Q: What does r²SCAN with a full core hole give for an O atom (neighbours Ga at 1.87 Å (which has 5 O), Zn at 1.87 Å (3 O), Zn at 1.93 Å (4 O)) in Ga-Zn-O in the amorphous phase (Ga:Zn at. ratio 2:1) (pristine structure from quench run 2, 1 eV line broadening, absolute energy scale set by the measured peak of ZnO) (remark: not checked against measurements; a learned potential made the glass)?
A: The absolute height of the 1st of 3 peaks in the oxygen K-edge absorption spectrum is 0.91 Mb, the O K-edge XAS intensity at the top of peak 2 of 3 (as a cross section) is 0.84 Mb and the maximum cross-section of the 3rd of 3 peaks in the O K-edge absorption spectrum is 0.62 Mb.

Q: What does r²SCAN with half a core hole give for an O atom (neighbours Ga at 1.80 Å (which has 4 O), Ga at 2.04 Å (5 O), In at 2.14 Å (6 O)) in amorphous In-Ga-Zn oxide (In:Ga:Zn = 1:4:1) (defect-free, quenched sample 1, 1 eV broadening, energy scale calibrated to ZnO's measured peak) (remark: not checked against measurements; a learned potential made the glass)?
A: The absolute height of the 1st of 4 peaks in the oxygen K-edge absorption spectrum is 1.12 Mb, the O K-edge XAS intensity at the top of peak 2 of 4 (as a cross section) is 0.91 Mb, the maximum cross-section of the 3rd of 4 peaks in the O K-edge absorption spectrum is 0.79 Mb and the σ_abs at the 4th of 4 O K-edge maxima is 0.52 Mb.

Q: What does LAK with a full core hole on r²SCAN geometries give for an O atom (neighbours Ga at 1.86 Å (which has 4 O), Ga at 1.87 Å (5 O), Ga at 2.09 Å (5 O)) in In-Ga-O in the amorphous phase (In:Ga at. ratio 1:5) (pristine structure from quench run 3, 1 eV line broadening, absolute energy scale set by the measured peak of ZnO) (remark: not checked against measurements; a learned potential made the glass)?
A: The absolute height of the 1st of 3 peaks in the oxygen K-edge absorption spectrum is 1.34 Mb, the O K-edge XAS intensity at the top of peak 2 of 3 (as a cross section) is 0.93 Mb and the maximum cross-section of the 3rd of 3 peaks in the O K-edge absorption spectrum is 0.41 Mb.

Task: estimate the r²SCAN with half a core hole result for an O atom (neighbours Ga at 1.85 Å (which has 4 O), In at 2.12 Å (6 O), Zn at 2.13 Å (4 O), In at 2.52 Å (6 O)) in amorphous InGaZnO4 (cooled at 3 K/ps) (defect-free, quenched sample 8, 1 eV broadening, energy scale calibrated to ZnO's measured peak) (remark: not checked against measurements; a learned potential made the glass).
Answer: absolute height of the 1st of 2 peaks in the oxygen K-edge absorption spectrum 0.92 Mb and O K-edge XAS intensity at the top of peak 2 of 2 (as a cross section) 1.29 Mb

Task: estimate the r²SCAN with half a core hole result for an O atom (neighbours Zn at 1.93 Å (which has 4 O), Zn at 1.98 Å (4 O), Zn at 2.05 Å (4 O), In at 2.23 Å (6 O)) in In-Zn-O in the amorphous phase (In:Zn at. ratio 1:2) (pristine structure from quench run 4, 1 eV line broadening, absolute energy scale set by the measured peak of ZnO) (remark: not checked against measurements; a learned potential made the glass).
Answer: absolute height of the 1st of 2 peaks in the oxygen K-edge absorption spectrum 1.17 Mb and O K-edge XAS intensity at the top of peak 2 of 2 (as a cross section) 0.57 Mb

Q: What does r²SCAN with half a core hole give for an O atom (neighbours Zn at 1.88 Å (which has 3 O), Zn at 1.95 Å (5 O), Zn at 2.03 Å (4 O), In at 2.18 Å (5 O)) in amorphous In-Ga-Zn-O (In:Ga:Zn = 5:1:6) (pristine structure from quench run 5, 1 eV line broadening, absolute energy scale set by the measured peak of ZnO) (remark: not checked against measurements; a learned potential made the glass)?
A: The absolute height of the 1st of 4 peaks in the oxygen K-edge absorption spectrum is 0.60 Mb, the O K-edge XAS intensity at the top of peak 2 of 4 (as a cross section) is 0.96 Mb, the maximum cross-section of the 3rd of 4 peaks in the O K-edge absorption spectrum is 1.03 Mb and the σ_abs at the 4th of 4 O K-edge maxima is 0.51 Mb.

Q: What does r²SCAN with a full core hole give for an O atom (neighbours Zn at 1.82 Å (which has 3 O), Zn at 2.00 Å (4 O), Zn at 2.06 Å (4 O), Zn at 2.16 Å (4 O); 2.46 Å from the defect) at an O vacancy (charge +2; the missing O was bonded to 4 Zn; nearest metals Zn at 2.1 Å, Zn at 2.3 Å, Zn at 2.3 Å, Zn at 2.4 Å and Zn at 2.9 Å) in Ga-Zn-O in the amorphous phase (Ga:Zn at. ratio 1:5) (spectral broadening 1 eV, measured ZnO peak used as the energy calibration standard) (remark: not checked against measurements; a learned potential made the glass)?
A: The absolute height of the 1st of 5 peaks in the oxygen K-edge absorption spectrum is 0.90 Mb, the O K-edge XAS intensity at the top of peak 2 of 5 (as a cross section) is 0.81 Mb, the maximum cross-section of the 3rd of 5 peaks in the O K-edge absorption spectrum is 0.86 Mb, the σ_abs at the 4th of 5 O K-edge maxima is 0.47 Mb and the σ_abs at the 5th of 5 O K-edge maxima is 0.50 Mb.

Q: What does r²SCAN with half a core hole give for an O atom (neighbours Zn at 1.88 Å (which has 4 O), Zn at 2.04 Å (4 O), In at 2.12 Å (6 O), Zn at 2.14 Å (5 O)) in amorphous In-Ga-Zn-O (In:Ga:Zn = 1:1:2) (pristine structure from quench run 6, 1 eV line broadening, absolute energy scale set by the measured peak of ZnO) (remark: not checked against measurements; a learned potential made the glass)?
A: The absolute height of the 1st of 3 peaks in the oxygen K-edge absorption spectrum is 0.99 Mb, the O K-edge XAS intensity at the top of peak 2 of 3 (as a cross section) is 0.97 Mb and the maximum cross-section of the 3rd of 3 peaks in the O K-edge absorption spectrum is 0.42 Mb.

Q: What does r²SCAN with half a core hole give for an O atom (of a hydroxyl; neighbours Zn at 1.96 Å (which has 4 O), In at 2.30 Å (6 O), In at 2.30 Å (5 O); H at 0.975 Å; 0.98 Å from the defect) at interstitial H (charge +1; as a hydroxyl; nearest metals In at 2.6 Å, Zn at 2.6 Å, In at 2.7 Å, In at 2.7 Å and In at 3.0 Å) in In-Zn-O in the amorphous phase (In:Zn at. ratio 2:1) (spectral broadening 1 eV, measured ZnO peak used as the energy calibration standard) (remark: not checked against measurements; a learned potential made the glass; includes a lasting rearrangement of the glass)?
A: The absolute height of the 1st of 4 peaks in the oxygen K-edge absorption spectrum is 1.19 Mb, the O K-edge XAS intensity at the top of peak 2 of 4 (as a cross section) is 0.89 Mb, the maximum cross-section of the 3rd of 4 peaks in the O K-edge absorption spectrum is 0.83 Mb and the σ_abs at the 4th of 4 O K-edge maxima is 0.56 Mb.

Task: estimate the r²SCAN with a full core hole result for an O atom (of a hydroxyl; neighbours Zn at 1.99 Å (which has 4 O), Zn at 1.99 Å (4 O), Zn at 1.99 Å (4 O); H at 1.033 Å; 1.03 Å from the defect) at interstitial H (charge +1; as a hydroxyl; nearest metals Zn at 2.4 Å, Zn at 2.4 Å, Zn at 2.5 Å, Zn at 2.5 Å and In at 3.0 Å) in In-Zn-O in the amorphous phase (In:Zn at. ratio 1:3) (spectral broadening 1 eV, measured ZnO peak used as the energy calibration standard) (remark: not checked against measurements; a learned potential made the glass; includes a lasting rearrangement of the glass).
Answer: absolute height of the 1st of 2 peaks in the oxygen K-edge absorption spectrum 0.84 Mb and O K-edge XAS intensity at the top of peak 2 of 2 (as a cross section) 1.71 Mb

Task: estimate the LAK with a full core hole on r²SCAN geometries result for an O atom (of a hydroxyl; neighbours Ga at 1.89 Å (which has 5 O), Zn at 1.93 Å (4 O); H at 0.995 Å; 0.99 Å from the defect) at interstitial H (charge +1; as a hydroxyl; nearest metals Ga at 2.3 Å, Zn at 2.4 Å, Ga at 2.8 Å, In at 3.1 Å and Zn at 3.2 Å) in amorphous In-Ga-Zn-O (In:Ga:Zn = 4:2:3) (spectral broadening 1 eV, measured ZnO peak used as the energy calibration standard) (remark: not checked against measurements; a learned potential made the glass).
Answer: σ_abs at the only O K-edge peak 1.43 Mb

Task: estimate the r²SCAN with half a core hole result for an O atom (neighbours Ga at 1.83 Å (which has 4 O), Ga at 2.01 Å (6 O), In at 2.11 Å (5 O)) in In-Ga-O in the amorphous phase (In:Ga at. ratio 1:1) (pristine structure from quench run 5, 1 eV line broadening, absolute energy scale set by the measured peak of ZnO) (remark: not checked against measurements; a learned potential made the glass).
Answer: absolute height of the 1st of 4 peaks in the oxygen K-edge absorption spectrum 0.92 Mb, O K-edge XAS intensity at the top of peak 2 of 4 (as a cross section) 0.93 Mb, maximum cross-section of the 3rd of 4 peaks in the O K-edge absorption spectrum 0.96 Mb and σ_abs at the 4th of 4 O K-edge maxima 0.70 Mb

Task: estimate the r²SCAN with a full core hole result for an O atom (neighbours Ga at 1.87 Å (which has 4 O), Zn at 2.01 Å (4 O), Zn at 2.06 Å (4 O), Zn at 2.12 Å (5 O)) in Ga-Zn-O in the amorphous phase (Ga:Zn at. ratio 1:2) (pristine structure from quench run 4, 1 eV line broadening, absolute energy scale set by the measured peak of ZnO) (remark: not checked against measurements; a learned potential made the glass).
Answer: absolute height of the 1st of 3 peaks in the oxygen K-edge absorption spectrum 1.30 Mb, O K-edge XAS intensity at the top of peak 2 of 3 (as a cross section) 0.57 Mb and maximum cross-section of the 3rd of 3 peaks in the O K-edge absorption spectrum 0.56 Mb

Q: What does r²SCAN with half a core hole give for an O atom (neighbours Zn at 2.05 Å (which has 4 O), Zn at 2.08 Å (4 O), In at 2.10 Å (5 O), In at 2.16 Å (4 O); 2.46 Å from the defect) at an O vacancy (charge +2; the missing O was bonded to 3 In and 1 Zn; nearest metals In at 2.5 Å, In at 2.6 Å, Zn at 2.7 Å, In at 2.9 Å and In at 3.4 Å) in amorphous In-Ga-Zn oxide (In:Ga:Zn = 3:1:1) (1 eV broadening, energy scale calibrated to ZnO's measured peak) (remark: not checked against measurements; a learned potential made the glass)?
A: The absolute height of the 1st of 3 peaks in the oxygen K-edge absorption spectrum is 1.29 Mb, the O K-edge XAS intensity at the top of peak 2 of 3 (as a cross section) is 0.96 Mb and the maximum cross-section of the 3rd of 3 peaks in the O K-edge absorption spectrum is 0.63 Mb.

Q: What does LAK with a full core hole on r²SCAN geometries give for an O atom (neighbours Ga at 1.85 Å (which has 4 O), In at 2.10 Å (6 O), In at 2.11 Å (6 O)) in amorphous In-Ga-Zn-O (In:Ga:Zn = 1:2:1) (pristine structure from quench run 6, 1 eV line broadening, absolute energy scale set by the measured peak of ZnO) (remark: not checked against measurements; a learned potential made the glass)?
A: The absolute height of the 1st of 2 peaks in the oxygen K-edge absorption spectrum is 1.05 Mb and the O K-edge XAS intensity at the top of peak 2 of 2 (as a cross section) is 0.70 Mb.

Task: estimate the LAK with a full core hole on r²SCAN geometries result for an O atom (neighbours Ga at 1.84 Å (which has 4 O), Ga at 1.91 Å (5 O), In at 2.22 Å (5 O); 2.49 Å from the defect) at an O vacancy (charge 0; the missing O was bonded to 1 In and 2 Ga; nearest metals Ga at 1.5 Å, In at 1.9 Å, Ga at 2.4 Å, Ga at 3.3 Å and Ga at 3.7 Å) in amorphous In-Ga-Zn-O (In:Ga:Zn = 2:3:1) (spectral broadening 1 eV, measured ZnO peak used as the energy calibration standard) (remark: not checked against measurements; a learned potential made the glass).
Answer: absolute height of the 1st of 3 peaks in the oxygen K-edge absorption spectrum 1.08 Mb, O K-edge XAS intensity at the top of peak 2 of 3 (as a cross section) 0.81 Mb and maximum cross-section of the 3rd of 3 peaks in the O K-edge absorption spectrum 0.71 Mb